Calculated properties

Fe5O3F7 (C2); r2SCAN+U; dNN(Fe–O) 1.84 Å; dNN(Fe–F) 1.97 Å
C3H6AuIN2S (P21/c); r2SCAN+rVV10; dNN(N–H) 1.01 Å; dNN(C–H) 1.09 Å; dNN(C–N) 1.33 Å; dNN(C–S) 1.72 Å; dNN(Au–S) 2.31 Å; dNN(Au–I) 2.58 Å
Ba5Ir2 (C2/c); r2SCAN; dNN(Ba–Ir) 3.01 Å
KFeBP2O8(OH) (P21/c); r2SCAN+U; dNN(H–O) 0.96 Å; dNN(B–O) 1.46 Å; dNN(P–O) 1.52 Å; dNN(Fe–O) 1.97 Å; dNN(K–O) 2.75 Å
Ra2SrF6 (Immm); r2SCAN; dNN(Sr–F) 2.53 Å; dNN(Ra–F) 2.73 Å
K2TlNpF8 (I-4m2); r2SCAN; dNN(Np–F) 2.20 Å; dNN(K–F) 2.72 Å; dNN(Tl–F) 2.75 Å
BS (R3m); r2SCAN+rVV10; B–B nearest-neighbor distance 1.72 Å; dNN(B–S) 1.95 Å
NiPtAl2 (P4/mmm); r2SCAN; dNN(Ni–Al) 2.50 Å; dNN(Pt–Al) 2.64 Å
AuPSe4 (P-1); r2SCAN+rVV10; dNN(P–Se) 2.20 Å; dNN(Au–Se) 2.48 Å
ScPd9Te2 (P4/mmm); r2SCAN; Pd–Pd nearest-neighbor distance 2.80 Å; dNN(Sc–Pd) 2.80 Å; dNN(Pd–Te) 2.84 Å
Y2In2AlSn3 (Pmmm); r2SCAN; dNN(In–Al) 3.14 Å; dNN(In–Sn) 3.17 Å; dNN(Y–Sn) 3.20 Å
Y4FeIn (C2/c); r2SCAN; dNN(Y–Fe) 2.86 Å; dNN(Y–In) 3.21 Å
MgRu2Sn (Fm-3m); r2SCAN; dNN(Mg–Ru) 2.72 Å; dNN(Ru–Sn) 2.72 Å
KCmSiSe4 (P21); r2SCAN+rVV10; dNN(Si–Se) 2.24 Å; Cm–Se nearest-neighbor distance 2.95 Å; dNN(K–Se) 3.30 Å
RhPdGa2 (P4/mmm); r2SCAN; dNN(Pd–Ga) 2.65 Å; dNN(Rh–Ga) 2.65 Å
Gd2Re2Si2B (C2/m); r2SCAN; dNN(Re–B) 2.04 Å; dNN(Re–Si) 2.47 Å; dNN(Gd–B) 2.70 Å
TiNi3Zn2 (P-3m1); r2SCAN; dNN(Ni–Zn) 2.46 Å; dNN(Ti–Ni) 2.47 Å
Ca3Ni4In7 (C2/m); r2SCAN; dNN(Ni–In) 2.59 Å; dNN(Ca–Ni) 3.08 Å
Rb2Ti2O5 (C2/m); r2SCAN; dNN(Ti–O) 1.71 Å; dNN(Rb–O) 2.88 Å
Ba3Ag9Au2 (Immm); r2SCAN; Ag–Ag nearest-neighbor distance 2.82 Å; dNN(Ag–Au) 2.84 Å; dNN(Ba–Ag) 3.27 Å
Sc7Sn3N2 (I4/mmm); r2SCAN; dNN(Sc–N) 2.20 Å; dNN(Sc–Sn) 3.02 Å
MnPd9Zn2 (P4/mmm); r2SCAN; dNN(Pd–Zn) 2.72 Å; Pd–Pd nearest-neighbor distance 2.73 Å; dNN(Mn–Pd) 2.74 Å
VRh4Zn2Sn (P4/mmm); r2SCAN; dNN(Rh–Zn) 2.62 Å; dNN(V–Rh) 2.62 Å; dNN(Rh–Sn) 2.67 Å
Ba3Ga2Si3 (Cmcm); r2SCAN; dNN(Ga–Si) 2.52 Å; dNN(Ba–Si) 3.14 Å